crystal	case	theory	remark	result
Cu at the Σ11 (113)[1-10] symmetric tilt grain boundary in bcc Mo	1.01 solute atoms per nm²	PBEsol	the same calculation in r2SCAN missed its lab check	min. E_seg, E(most stable segregation site) − E(most stable site in bulk Mo) -0.95 eV
Si diffusion along the coincident-site Mo(110)/Si3N4(0001) heterointerface (β-Si3N4)	coincidence-site match of 15:2 surface cells, θ = 19.5°, Si3N4 strain 3.6%, 1.5%	r²SCAN	this method missed its lab check; an idealized interface	E_seg relative to the most stable bulk Mo site (negative = bound) -0.67 eV
interfacial diffusion of O at the Mo(110)/Ru(0001) coincidence interface	15:16 coincidence cell, rotation angle 24.7°, Ru strained by 3% and 0.9%	r²SCAN	this method missed its lab check; an idealized interface	E_seg relative to the most stable bulk Mo site (negative = bound) -1.07 eV